First-principles data

r2SCAN+rVV10 predicts that amorphous hafnium yttrium oxide (Y/(Hf+Y) = 0.27) (remark: a learned potential made the glass) has a density of 8.24 g/cm³. r2SCAN+rVV10 predicts that amorphous BAlSiCaON (17.3 at.% B, 11.5 at.% Al, 6.6 at.% Si, 5.8 at.% Ca, 52.4 at.% O and 6.5 at.% N) (remark: a learned potential made the glass) has a density of 2.496 g/cm³, a Young's modulus of 71.678 GPa, a mean coordination of the cations of 3.979, a mean bond length of 1.784 Å and a formation energy of -2.716 eV/atom.